Relaxed structures from a DFT study of the reaction CH3OH* → CH3O* + H* on Mo(321) precovered with 6.3 Br per nm²

They can include metastable forms and reference structures, such as a clean host or a free molecule. Learned potentials proposed many of the starting structures, and made any amorphous part.

A slab (Br7Mo66), relaxed in rev-vdW-DF2 with the first 30 atoms held:
73
Lattice="9.9571 0 0 -1.9914 11.1768 0 0 0 25" pbc="T T F"
Mo 0 0 6
Mo 7.966 1.863 6
Mo 5.974 3.726 6
Mo 3.983 5.588 6
Mo 1.991 7.451 6
Mo 0 9.314 6
Mo 2.987 0.532 6.841
Mo 0.996 2.395 6.841
Mo 8.961 4.258 6.841
Mo 6.97 6.121 6.841
Mo 4.978 7.983 6.841
Mo 2.987 9.846 6.841
Mo 5.974 1.065 7.683
Mo 3.983 2.927 7.683
Mo 1.991 4.79 7.683
Mo 0 6.653 7.683
Mo 7.966 8.516 7.683
Mo 5.974 10.379 7.683
Mo 8.961 1.597 8.525
Mo 6.97 3.46 8.525
Mo 4.978 5.322 8.525
Mo 2.987 7.185 8.525
Mo 0.996 9.048 8.525
Mo -0.996 10.911 8.525
Mo 3.983 0.266 9.366
Mo 1.991 2.129 9.366
Mo 0 3.992 9.366
Mo 7.966 5.854 9.366
Mo 5.974 7.717 9.366
Mo 3.983 9.58 9.366
Mo 6.986 0.798 10.212
Mo 5.002 2.665 10.233
Mo 3.013 4.521 10.216
Mo 1.018 6.383 10.216
Mo -0.976 8.261 10.2
Mo 6.981 10.121 10.226
Mo 2.019 8.765 11.029
Mo 0.03 1.318 11.078
Mo 8.013 3.173 11.067
Mo 6.018 5.045 11.072
Mo 4.027 6.902 11.062
Mo 0.032 10.634 11.066
Mo -0.966 5.601 11.82
Mo 3.009 1.858 11.863
Mo 1.032 3.702 11.922
Mo 6.999 7.44 11.906
Mo 4.976 9.326 11.856
Mo 3.005 11.167 11.919
Mo 5.992 2.347 12.734
Mo 2 6.098 12.729
Mo 7.975 9.778 12.713
Mo 7.962 0.466 12.806
Mo 4.006 4.196 12.788
Mo 0.019 7.941 12.755
Mo 8.957 3.093 13.493
Mo 7.002 4.777 13.493
Mo 5.003 6.772 13.486
Mo 3.001 8.515 13.494
Mo 1 10.362 13.461
Mo 0.997 1.041 13.581
Mo 3.858 1.59 14.315
Mo 2.037 3.394 14.297
Mo 0.016 5.376 14.325
Mo 8.071 7.112 14.271
Mo 5.918 8.996 14.341
Mo 3.99 10.869 14.309
Br 8.9 1.246 15.29
Br 5.079 4.951 15.345
Br 0.225 11.157 15.843
Br 3.741 8.855 16.077
Br 5.547 1.367 16.306
Br 7.445 8.369 16.412
Br 1.232 4.615 16.477
